Crystal  System  Functional  Remark  Result
amorphous SiO2 with 4.1 OH/nm²  reaction O-H* + HfCp2Cl2 → O-Hf(C5H5)2Cl* + HCl (HfCp2Cl2 = dichlorobis(cyclopentadienyl)hafnium) at a full inhibitor layer of (dimethylamino)trimethylsilane (bound by SiMe3(NMe2) + H* → SiC3H9* + C2H7N; 2.8 per nm²), less one molecule per cell,, 1.45 nm² cell  r2SCAN+rVV10  one patch of a glass that a learned potential made; the slab has a lower form  H–Cl distance between the reacting atoms in the transition state 1.50 Å; Hf–O distance between the reacting atoms in the transition state 2.20 Å; O–H distance between the reacting atoms in the transition state 1.28 Å; Hf–Cl distance between the reacting atoms in the transition state 3.57 Å
amorphous Al2O3 with 7.2 OH/nm²  reaction O-H* + MoO2Cl2 → O-MoO2Cl* + HCl at a full inhibitor layer of CF3COOH (bound by CF3COOH + OH* → C2O2F3* + H2O; 3.6 per nm²), less one molecule per cell,, 1.11 nm² cell  r2SCAN+rVV10  one patch of a glass that a learned potential made; the slab has a lower form  H–Cl distance between the reacting atoms in the transition state 1.56 Å; Mo–O distance between the reacting atoms in the transition state 2.07 Å; O–H distance between the reacting atoms in the transition state 1.19 Å; Mo–Cl distance between the reacting atoms in the transition state 3.18 Å
amorphous HfO2 with 6.7 OH/nm²  reaction O-H* + HfCl4 → O-HfCl3* + HCl at a full inhibitor layer of 3-hexyne (bound by hexyne + H* → C6H11*; 2.5 per nm²), 1.19 nm² cell  r2SCAN+rVV10  includes a rearrangement of the surface; one patch of a glass that a learned potential made  H–Cl distance between the reacting atoms in the transition state 1.29 Å; Hf–O distance between the reacting atoms in the transition state 1.96 Å; shortest of the 3 reacting O–H distances at the transition state 0.98 Å; reacting O-H distance at the transition state, longest of 3 4.20 Å; Hf–Cl distance between the reacting atoms in the transition state 3.01 Å